DFT results

With PBEsol, we obtain for NbCoMo4 (space group Cmm2, No. 35) (+2.4% (001) biaxial strain) (remark: without LO-TO splitting) a highest phonon wavenumber at q = 0 (without LO–TO splitting) of 272 cm⁻¹.
With PBEsol, we obtain for Sn4CdS3Se2 (space group I4mm, No. 107) (at the lattice parameters of Pb4CdS3Se2) (remark: without LO-TO splitting) a highest phonon wavenumber at q = 0 (without LO–TO splitting) of 216 cm⁻¹.
Calculations on Ag4Cu (space group I4/mmm, No. 139) with PBEsol (remark: without LO-TO splitting) yield a highest phonon wavenumber at q = 0 (without LO–TO splitting) of 199 cm⁻¹.
Calculations on Cu2SiO4 (space group I-42d, No. 122) with r2SCAN (remark: without LO-TO splitting) yield a highest phonon wavenumber at q = 0 (without LO–TO splitting) of 896 cm⁻¹.
With PET-OMat-S (machine-learned potential), we obtain for SrMgZn2Si2 (space group P-3m1, No. 164) (remark: without LO-TO splitting) a highest phonon wavenumber at q = 0 (without LO–TO splitting) of 291 cm⁻¹.
Calculations on CaMgLuWO6 (space group Cm, No. 8) (at the lattice parameters of CaMgScWO6) with r2SCAN (remark: without LO-TO splitting) yield a highest phonon wavenumber at q = 0 (without LO–TO splitting) of 837 cm⁻¹.
With PBEsol, we obtain for Sr4ZnMg (space group P4/mmm, No. 123) (remark: without LO-TO splitting) a highest phonon wavenumber at q = 0 (without LO–TO splitting) of 169 cm⁻¹.
Calculations on Mo2Cu3Ni (space group P-6m2) with r2SCAN (remark: without LO-TO splitting) yield a highest phonon wavenumber at q = 0 (without LO–TO splitting) of 269 cm⁻¹.
With PBEsol, we obtain for Hg3Zn2SeTe4 (space group R3m, No. 160) (remark: without LO-TO splitting) a highest phonon wavenumber at q = 0 (without LO–TO splitting) of 186 cm⁻¹.
With r2SCAN, we obtain for Lu4Te3SeS3 (space group C2, No. 5) (remark: without LO-TO splitting) a highest phonon wavenumber at q = 0 (without LO–TO splitting) of 322 cm⁻¹.
Calculations on SrLaPdIn (space group F-43m, No. 216) with PBEsol (remark: without LO-TO splitting) yield a highest phonon wavenumber at q = 0 (without LO–TO splitting) of 131 cm⁻¹.
With HSE12s, we obtain for In3As2 (space group R-3m, No. 166) (remark: without LO-TO splitting) a highest phonon wavenumber at q = 0 (without LO–TO splitting) of 153 cm⁻¹.
Calculations on SrPt2Hg3 (space group P6/mmm, No. 191) with SevenNet-l3i5 (machine-learned potential) (remark: without LO-TO splitting) yield a highest phonon wavenumber at q = 0 (without LO–TO splitting) of 160 cm⁻¹.
With r2SCAN, we obtain for PtCo4Pd (space group P2/m) (on the lattice of MnCo4Pd) (remark: without LO-TO splitting) a highest phonon wavenumber at q = 0 (without LO–TO splitting) of 308 cm⁻¹.
Calculations on Hg4SeTe3 (space group P3m1, No. 156) (at the lattice parameters of Hg4STe3) with MACE-MPA-0 (machine-learned potential) (remark: without LO-TO splitting) yield a highest phonon wavenumber at q = 0 (without LO–TO splitting) of 152 cm⁻¹.
With PBEsol, we obtain for V3Mo (space group Fm-3m, No. 225) (remark: without LO-TO splitting) a highest phonon wavenumber at q = 0 (without LO–TO splitting) of 288 cm⁻¹.